DFT results

1. YbAu2Si2(100) surface (I4/mmm, No. 139), 8.5 Å film: DFT-HSE06 (remark: doubtful) DOS within ~0.2 eV of EF 0.278 states/eV per atom
2. TiPt4 (Imma, No. 74): DFT-r2SCAN DOS within ~0.2 eV of EF 0.639 states/eV per atom
3. CrPd3Cu3, (0001) film, about 11 Å thick (on the ordered crystal's own axes), with Mn for the outermost Cr: DFT-r2SCAN DOS within ~0.2 eV of EF 0.465 states/eV per atom, spin polarisation near the Fermi level 43.35 %, largest local magnetic moment (spin contribution) 4.275 μB
4. Hf2CuGe2 (C2/m), (010) surface, 7.6 Å film: DFT-PBEsol DOS within ~0.2 eV of EF 0.735 states/eV per atom